First-principles data

VZn5 (Cmmm) was studied in DFT (r2SCAN), where its bulk modulus B_0 equals 100 GPa.
FeNiRh (I4mm) was studied in DFT (r2SCAN), where its net magnetic moment μ equals 1.65 Bohr magnetons per atom.
GdURu2 (P4/mmm) was studied in DFT (r2SCAN), where its Gd 5d electron count per atom (filled states) equals 2.0, its occupied Gd 5d band center relative to the Fermi level equals -2.16 eV, its Gd 4f electron count per atom (filled states) equals 7.0, its occupied Gd 4f band center relative to the Fermi level equals -5.10 eV, its U 6d electron count per atom (filled states) equals 2.8 and its occupied U 6d band center relative to the Fermi level equals -3.20 eV.
Within r2SCAN+rVV10, Ba2MgAsP (Cmc21) is found to have a ΔH_f of -1.24 eV per atom.
BaScBS4 (P21/m) was studied in DFT (r2SCAN), where its mean Bader basin volume V_Bader of Ba equals 26.1 Å^3, its mean Bader basin volume V_Bader of Sc equals 10.6 Å^3, its mean Bader basin volume V_Bader of B equals 3.6 Å^3 and its mean Bader basin volume V_Bader of S equals 26.8 Å^3.
Li2SrCu2N2 (I41/amd) was studied in hybrid DFT (HSE06), where its calculated direct gap E_g^dir equals 1.12 eV, its calculated SOC-corrected band gap equals 0.90 eV and its calculated E_g^dir (with SOC) equals 1.11 eV.
Ca2GaSi (Amm2) was studied in DFT (r2SCAN) (remark: metallic, and in good metals electrons carry most of the heat), where its electronic thermal conductivity κ_e at 300 K estimated using the Wiedemann-Franz law equals 20 W/mK, its Pugh ratio (K/G) equals 1.26, its longitudinal sound velocity equals 5.85 km/s, its transverse sound velocity equals 3.63 km/s, its average sound speed v_avg equals 4.00 km/s, its Debye temperature (Θ_D) equals 408 K and its κ_min equals 0.85 W/mK.
Within r2SCAN+rVV10, NiAsTe4 (P2/m) is found to have a C46 of -3.1 GPa.